Computed values

crystal	case	functional	remark	result
missing O atom near the interface of amorphous La2O3 with amorphous SiO2	distance to interface 1 = 6.0 Å, in a-SiO2, Si coordination number 2	HISS	one site in one model; the same calculation in HSE06 missed its lab check	transition level above valence band of amorphous La2O3 (+2/0) 0.72 eV
V_O with 2 added H near the a-La2O3/a-HfO2 interface	0.5 Å into the a-HfO2 from interface 1	r²SCAN	one site in one model; a metastable level in HSE06; the glass itself may hold the carrier; the passivant doesn't stay bonded at the defect; includes a wider rearrangement of the stack; its depth differs with its charge; the same calculation in HSE06 missed its lab check	transition level above valence band of amorphous La2O3 (+4/+3) 2.81 eV; transition level above valence band of amorphous La2O3 (+3/+2) 0.35 eV